* monoclinic K<sub>2</sub>Li<sub>2</sub>NpO<sub>4</sub> [C2/m, no. 12]: r²SCAN+U average Bader volume of K 19.4 Å³, average Bader volume of Li 2.9 Å³, average Bader volume of Np 16.6 Å³, average Bader volume of O 17.1 Å³
* orthorhombic Y<sub>2</sub>RhIrGa<sub>2</sub> [Pmc2<sub>1</sub>, no. 26]: DFT-r2SCAN average partial charge on yttrium by Bader partitioning 1.68 e, average partial charge on rhodium by Bader partitioning -1.37 e, average partial charge on iridium by Bader partitioning -1.80 e, average partial charge on gallium by Bader partitioning -0.10 e
* Tl2Pd2US4 [No. 12]: DFT-HSE06 calculated energy band gap 0.00 eV
* tetragonal Ag<sub>2</sub>SbO<sub>4</sub> [P4<sub>1</sub>22, no. 91]: DFT-HSE06 max abs(m) in Ag atomic spheres 0.47 μB, max abs(m) in O atomic spheres 0.20 μB
* C8H18MnN16O6 [P-1]: r²SCAN+rVV10 ΔH<sub>f</sub> -0.30 eV/atom
* tetragonal ZnFe<sub>2</sub>F<sub>6</sub> [P4<sub>2</sub>/mnm, no. 136]: r²SCAN+U electron band mass 0.50 m₀
* Ac2NpPuN6 [P21/c]: DFT-r2SCAN hull distance 2 meV per atom, atomization energy per atom 5.76 eV/atom, crystal density 10.82 g cm⁻³, E<sub>form</sub> (SOC) -1.475 eV/atom
* cubic K<sub>2</sub>GdIrO<sub>6</sub> [Fm-3m, no. 225]: DFT-r2SCAN unscreened intraband plasma energy 1.92 eV, lowest plasmon frequency 0.72 eV, above-plasmon transparency window width 0.34 eV, absorptance averaged over the solar spectrum in the opaque limit 71 %, luminous transmittance T<sub>lum</sub> for a 10 nm thin film 45 %, average interband ε₂ between 800 and 2500 nm 2.1
* monoclinic Hf<sub>4</sub>AsTe<sub>5</sub> [C2/m, no. 12]: r²SCAN+rVV10 density of electronic states at ε<sub>F</sub> 0.30 per eV per atom
* monoclinic La<sub>2</sub>PdGa<sub>2</sub> [C2/m, no. 12]: DFT-r2SCAN reflectance at 450 nm 57 %, reflectance at 550 nm 59 %, reflectance at 633 nm 57 %, reflectance at 650 nm 57 %
* monoclinic Cu<sub>5</sub>Au<sub>2</sub>Zn<sub>5</sub> [C2/m, no. 12]: DFT-r2SCAN ħω_p 7.97 eV, v<sub>F</sub>,rms 11.2 ×10⁵ m/s, ρλ 8.97 ×10⁻¹⁶ Ω m², ω<sub>p</sub>,min 7.67 eV, largest principal plasma frequency 8.16 eV, resistivity scaling figure of merit ρλ for the best axis 8.48 ×10⁻¹⁶ Ω m²
* LaMn2Si2C [P4/mmm]: DFT-r2SCAN V/N 15.1 Å3/atom
* tetragonal aurous iodide (AuI) [P4<sub>2</sub>/ncm, no. 138]: r²SCAN+rVV10 calculated direct band gap 2.00 eV, calculated E<sub>g</sub> (with SOC) 1.38 eV
* monoclinic Ni(C<sub>2</sub>H<sub>8</sub>N<sub>2</sub>)(C<sub>2</sub>O<sub>4</sub>) [C2/m, no. 12]: r²SCAN+rVV10 shifted to the HSE06 gap long-wavelength refractive index 1.66, optical permittivity ε<sub>opt</sub> 2.77, index of refraction n for 589 nm light 1.69, birefringence in the long-wavelength limit 0.212, double refraction for 589 nm light 0.229, V-number 41
* orthorhombic BiCmS<sub>3</sub> [Pnma, no. 62]: DFT-r2SCAN magnitude of the Cm spin magnetic moment with spin-orbit coupling 6.48 μB
* tetragonal Tb<sub>2</sub>Ti<sub>3</sub>Si<sub>4</sub> [P4<sub>1</sub>2<sub>1</sub>2, no. 92]: DFT-r2SCAN bulk modulus K 118 GPa